Computed values

Within PBEsol, Mg6S5Te in Pm, monoclinic is found to have a cell volume per atom of 24 Å^3/atom.
CdO6SeSn in P312, trigonal was studied in MACE-MPA-0 (machine-learned potential), where its E_form equals -1.2 eV per atom.
Within r²SCAN, Sr2CdBi2 in Cmc21 is found to have a wavenumber of the lowest-lying optical phonon at the Brillouin zone centre (negative if imaginary) of 41.64 cm^-1.
CMgTi2 in R3m, rhombohedral was studied in PBEsol, where its elastic tensor component C13 equals 33.17 GPa, its elastic tensor component C33 equals 181.4 GPa, its elastic tensor component C44 equals 10.25 GPa and its Poisson's ratio from the Hill-averaged bulk and shear moduli equals 0.343.
BrCaO in C2/m, monoclinic was studied in r²SCAN+D3(BJ) (remark: doubtful), where its hole effective mass mh* harmonically averaged over directions equals 1.165 m_e.
Within HSE06, MgBe2ZnS4 in P-42m (+2% biaxial strain in the (001) plane, other dimensions held) (remark: without LO-TO splitting) is found to have a highest phonon wavenumber at q = 0 (without LO–TO splitting) of 541 cm^-1.
Within optPBE-vdW, HfNb3Ga2N2 in P3m1 is found to have a DOS within ~0.2 eV of EF of 0.535 states/eV per atom.
Co2Ge2TiZn in P-3m1, trigonal was studied in MACE-MPA-0 (machine-learned potential), where its wavenumber of the lowest-lying optical phonon at the Brillouin zone centre (negative if imaginary) equals 59.70 cm^-1.
Within optB88-vdW, AlAu2Cu9 in P-3m1, trigonal (remark: doubtful: it includes the strain energy of another functional's geometry) is found to have an alloy formation enthalpy from the Pm-3m parent compounds AuCu3 and AlCu3 of 14.97 meV/atom.
YScCu2Ga2 in P-3m1 was studied in PET-OMAD-S (machine-learned potential), where its E_form equals -0.5 eV per atom.
Within HSE06, In2Ga2AsSb3 in Pmm2 (-1% biaxial strain in the (100) plane) is found to have a calculated minimum direct band gap of 0.350 eV.
Ni2In2Sb in P-3m1 was studied in PBEsol, where its elastic tensor component C33 equals 161.8 GPa, its elastic tensor component C44 equals 33.74 GPa, its Poisson's ratio from the Hill-averaged bulk and shear moduli equals 0.380, its polycrystalline P-wave velocity equals 3.997 km s⁻¹, its polycrystalline transverse sound velocity equals 1.758 km s⁻¹ and its θD from the mean sound velocity equals 226.4 K.